* WSeS in C2/m, monoclinic, neutral S_Se defect (site 1 of 2), 24 atoms/cell: PBE+D3(BJ) mean outward relaxation of the nearest neighbours around the defect -0.021 Å, max. displacement of host atoms 0.028 Å
* SiO2 in P1, triclinic, neutral Vac_Si defect (site 3 of 4), 24 atoms/cell: PBE mean outward relaxation of the nearest neighbours around the defect -0.084 Å, max. displacement of host atoms 0.779 Å
* Sb2SeTe2 in R3m, neutral Sb-on-Te antisite (3-fold site), 35-atom cell: PBE+D3(BJ) mean outward relaxation of the nearest neighbours around the defect -0.144 Å, max. displacement of host atoms 0.161 Å
* sulvanite Cu3NbS4 in P-43m, cubic, neutral Vac_Nb defect, 32 atoms/cell: PBEsol mean outward relaxation of the nearest neighbours around the defect -0.146 Å, max. displacement of host atoms 0.155 Å
* ZrMoN2 in P-6m2, hexagonal, neutral Zr_Mo defect, 36 atoms/cell: PBEsol mean outward relaxation of the nearest neighbours around the defect 0.070 Å, max. displacement of host atoms 0.070 Å
* ScGe2SbTe5 in P3m1, trigonal, neutral Vac_Te defect (next to 3 Sc), 36 atoms/cell: rev-vdW-DF2 mean outward relaxation of the nearest neighbours around the defect 0.115 Å, max. displacement of host atoms 0.194 Å
* SiGe in P1, triclinic, neutral Vac_Ge defect (next to 1 Ge and 3 Si), 36 atoms/cell: PBEsol mean outward relaxation of the nearest neighbours around the defect -0.262 Å, max. displacement of host atoms 0.323 Å
* PtPdGeSi in Pmc21, neutral Pt-on-Pd antisite, 32-atom cell: PBE mean outward relaxation of the nearest neighbours around the defect 0.004 Å, max. displacement of host atoms 0.037 Å